Computed values

| crystal | space group | case | method | remark | result | observed |
|---|---|---|---|---|---|---|
| Ag2CuPCl6 | No. 146 | - | r²SCAN+D3(BJ) | doubtful | lattice parameter c 22.59 angstrom | - |
| SnLa2SrO6 | No. 148 | - | DFT (LDA) | - | hole effective mass (harmonic mean over directions) 1.152 m_e | - |
| MnTe | I-4m2 | - | HSE12s | - | largest single-site spin moment (m_max) 4.553 μ_B | MnTe (NiAs type, P63/mmc): ordered moment 5 μB (for Mn) |
| Fe3B | No. 62 | uniaxial strain ε = +0.5% along [001] | MACE-MPA-0 (machine-learned potential) | - | E(ε) − E(0) 0.164 meV atom⁻¹; uniaxial stress (+ tensile, − compressive) 1.096 GPa | - |
| ordered Pt3Al0.5In0.5 | No. 139 | - | optB88-vdW | - | D(E) averaged from about 0.4 eV below to about 0.4 eV above E_F 0.639 states/eV per atom | - |
| GaAg2BSe4 | No. 40 | - | DFT (r2SCAN) | doubtful: it includes the strain energy of another functional's geometry | formation enthalpy -0.25 eV per atom | - |
| Li2CdSi | F-43m | - | DFT (r2SCAN) | - | m_e* 0.40 m_e | - |
| Mn3FeCo4 | Pmmm | - | DFT-PBEsol | - | atomic volume 11.1 Å³/atom | - |